Crystal & Symmetry & Case & Method & Remark & Result \\
\hline
Sc2InAl2GaN6 & Pm & - & GGA-PBEsol & doubtful & direction-averaged hole mass mh (harmonic mean) 0.566 m_0 \\
Cu4As & I4/m & +2.4% uniaxial strain along [110] & SOGGA11 & - & volume 13.6 Å^3/atom \\